[PBEsol] GeSiO4 (C2), -0.5% uniaxial strain along [001]: longest distance from Si to its first shell of neighbours = 1.629 Å
[PBEsol] Zr₂GeSiO₈ (I-4): theoretical band gap = 4.11 eV